EtOH adsorbed on hydroxylated tetragonal SrTiO3(001), SrO-ended, with 3.3 OH that bridge two Sr and 3.3 lattice OH per nm², coverage 0.83 per nm², intact / r2SCAN+rVV10 (remark: the real surface's reconstruction is left out; the surface is metastable, as it has a lower form; at best metastable, as a reacted form is lower in r2SCAN+rVV10) / min. d(O–Sr), adsorbate O to surface Sr: 2.65 angstrom / r_min(H···O), hydrogen bond O–H···O with adsorbate as H donor: 1.69 angstrom / largest change in d(O–H) from the free to the adsorbed molecule: 0.044 angstrom